When SrCaTe2 in R-3m, no. 166 is calculated with DFT-HSE06, the calculated smallest direct gap is 3.385 eV.